Computed values

- RbTlGe2Br6 (space group C2/c): r2SCAN+rVV10 band centre from the valence band top (filled shells, Ge 4s) -5.78 eV, electrons per atom (filled shells, Ge 4p) 1.8, electrons per atom (filled shells, Br 4p) 5.3, band centre from the valence band top (filled shells, Br 4p) -1.76 eV
- RbTlCdBr4 (space group No. 11): r2SCAN+rVV10 band centre from the valence band top (filled shells, Cd 4d) -7.27 eV, electrons per atom (filled shells, Br 4p) 5.6, band centre from the valence band top (filled shells, Br 4p) -1.32 eV